Computed values

With DFT (PBEsol), we obtain for adsorbed F* on the (111) facet of Cu in Fm-3m, no. 225 (unreconstructed, with the B step (close-packed, with a triangular microfacet), on the vicinal (332) surface with terraces 11.7 Å wide, one F per 7.6 Å of step, with F in the terrace's middle, bonded to 1 Cu of the terrace) (remark: not checked against measurements; on a coarse k-mesh; may be a saddle) a relative energy ΔE with respect to the preferred site in the middle of the terrace of 0.52 eV.